Computed values

1. wurtzite GaN (space group P63mc), Mo on Ga's site, charge +1, spin 1, about C3v symmetry, nucleus: Ga with 4 N at 1.94 to 1.98 Å, 3.27 Å from the atom with the most spin, mean of 3 alike: r2SCAN on HSE06 geometries e²qQ/h for ⁶⁹Ga 10.4 MHz, net unpaired spin inside the atomic Voronoi polyhedron 0.012 electrons
2. β-Ga2O3, W substitutional on Ga, charge 0, spin 3/2, on the Ga site with 6 O at a mean 2.00 Å, about Cs symmetry, nucleus: Ga with 6 O at 1.92 to 2.08 Å, 3.1 Å from the atom with the most spin, mean of 2 alike: HSE06 hybrid DFT e²qQ/h for ⁶⁹Ga -8.08 MHz, ηQ 0.61, net unpaired spin inside the atomic Voronoi polyhedron 0.013 electrons, atomic s spin population ρs (PAW sphere) 0.011 electrons, p contribution to the site's PAW-sphere spin magnetisation 0.002 electrons, d-projected spin magnetization within the atom's PAW sphere 0.001 electrons